SiO2 (silicon dioxide) [P2_12_12_1, No. 19] | PBEsol | hole mass (harmonic mean over directions) 1.786 m_e
SrAl4O7 (strontium dialuminate) [C2/c, No. 15], point defect Ag_Sr, 1 out of 4 | PBE0 | theoretical widest gap near the Fermi level 3.608 eV | theoretical gap between filled and empty levels 2.449 eV | net spin moment of the cell 1 μB | largest spin moment on one atom 0.531 μB; vs measured: SrAl4O7 (C2/c): optical gap = 5.11 eV (powder, doped with 15% Dy3+, combustion synthesis, UV absorption)
SnTe3 (110) [P4/mmm, No. 123], thickness t = 12.6 Å | PBEsol | surface energy 0.19 J/m²
Ni3Fe2Cu3 [Cmmm, No. 65] | PBEsol | magnetic moment 0.97 μB per atom
YNiIn2 [Cmcm, No. 63] | LDA | density of states within about 0.4 eV of the Fermi level 0.496 states/eV per atom
MgSn2O5 [Cmc2_1, No. 36], point defect Cl_O (site 5 of 5), 5% Cl substitution | TASK | theoretical widest gap near the Fermi level 3.334 eV | theoretical gap between filled and empty levels 0.000 eV
WNiIrCo [Ama2, No. 40] | PBEsol | formation energy -0.16 eV per atom
BaCu2P2 [P4/nmm, No. 129], point defect V_P^{0} (4-fold site), 30-atom supercell | r2SCAN | mean outward shift of the defect site's first shell of neighbours 0.193 Å | largest shift of a host atom 0.198 Å